Mg3YCu3, (0001) film, about 9 Å thick (on the ordered crystal's own axes), with Zn for the outermost Mg by DFT-PBEsol → density of states within about 0.2 eV of the Fermi energy 0.442 states/eV per atom
SbSe2 (C2/m), sheet, 2 layers by HSE12 → conduction band minimum below the vacuum level 3.8 eV